Task: estimate the GAM result for As substituting for Se in MnNi3Se4 (P-43m) (1 in 16) (remark: doubtful: the average over energy may be far from the value at the Fermi level itself, and can even change the other way).
Answer: electronic density of states near the Fermi level (within about 0.4 eV) 0.737 states/eV per atom

Q: What does r2SCAN meta-GGA give for a neutral zirconium monovacancy (site 3 of 4) in HfZr₄NbN₆ (P3m1) (cell size N_atoms = 36)?
A: The electronic density of states near the Fermi level (within about 0.4 eV) is 0.278 states/eV per atom.